Within GGA-PBEsol, Pd5SnP (P4/mmm) is found to have a phonon-limited basal-plane resistivity at 300 K of 19.42 μΩ·cm, a phonon resistivity ρph parallel to c at T = 300 K of 16.18 μΩ·cm, a λ of 0.316 and an electronic mean free path ℓ at 300 K of 9.455 nm.